Simulation summary

- hexagonal La3Ir2PtSn3 in P-62m, hexagonal, (10-10) surface, 13.0 Å slab: r2SCAN+SOC density of states within about 0.2 eV of the Fermi level 0.534 states/eV per atom
- In5Ge in Cmmm: HSE03 density of states within about 0.2 eV of the Fermi level 0.400 states/eV per atom
- Ti4Nb2Mo, (001)-oriented slab, ~12 Å slab cut parallel to {11-20} of the hexagonal parent structure, with Cr occupying the outermost Nb sites: PBEsol density of states within about 0.2 eV of the Fermi level 1.440 states/eV per atom
- monoclinic CaLa2Ni4Ga2 in C2/m, monoclinic, (0 0 1) surface, 8.0 Å slab: PBEsol density of states within about 0.2 eV of the Fermi level 0.644 states/eV per atom